Simulation summary

When Sc₃In₃Ga₂BAl₃N₁₂ (P3, trigonal) is calculated with r2SCAN meta-GGA, the mh* (harmonic average over directions) is 0.800 m₀ and the ΔH_mix relative to Sc₃Ga₅BAl₃N₁₂ (P31m) and Sc₃In₅BAl₃N₁₂ (P31m) is 9.070 meV per atom.
When YScInN3 (I4mm) is calculated with DFT-LDA, the mh* (harmonic average over directions) is 0.370 m₀.
When Al₆As₅P (Cm, monoclinic) is calculated with optB88-vdW, the mh* (harmonic average over directions) is 0.268 m₀.
We ran DFT (PBE) on InGaSc2O6 (R3) and found that its mh* (harmonic average over directions) is 1.814 m₀.
We ran DFT-LDA on a two-dimensional crystal of TiSn₂S₆ (C2/m, monoclinic) (2L) and found that its mh* (harmonic average over directions) is 0.309 m₀.
When a two-dimensional crystal of Zr₂SnPtS₈ (C2/m, monoclinic) (number of layers: 1) is calculated with DFT-LDA (remark: doubtful), the mh* (harmonic average over directions) is 0.359 m₀.
When Sc₄Sb₃AsSe₈Te₄ (R3m, rhombohedral) is calculated with PBE+D3(BJ), the mh* (harmonic average over directions) is 0.230 m₀ and the ΔH_mix relative to ScSbSe₂Te (R3m) and ScAsSe₂Te (R3m) is 0.454 meV per atom.
We ran DFT-LDA on GeBiSbSe₄ (R3m, rhombohedral) (remark: doubtful: the gap is so narrow that the bands may be inverted) and found that its mh* (harmonic average over directions) is 0.164 m₀.
We ran DFT (PBEsol) on MgHgZnTe₃ (P3m1, trigonal) and found that its mh* (harmonic average over directions) is 0.110 m₀, its Hill shear modulus is 14.93 GPa, its aggregate Young's modulus Y (VRH) is 40.03 GPa, its elastic constant C11 is 65.76 GPa and its elastic constant C12 is 31.80 GPa.
When La₃Y₃TaNbO₁₄ (P1, triclinic) is calculated with DFT (PBE), the mh* (harmonic average over directions) is 1.950 m₀.
We ran DFT (PBEsol) on Al5PAs3Sb (Cm) and found that its mh* (harmonic average over directions) is 0.338 m₀, its Hill shear modulus is 37.90 GPa, its aggregate Young's modulus Y (VRH) is 96.35 GPa, its Poisson's ratio (Hill) is 0.271 and its empirically estimated Vickers hardness is 5.722 GPa.
We ran PBE+D4 on Li₃PSe₂S₂ (Fmm2, orthorhombic) and found that its mh* (harmonic average over directions) is 0.996 m₀ and its ΔH_mix relative to Li₃PS₄ (I4̄2m) and Li₃PSe₄ (I4̄2m) is 4.399 meV per atom.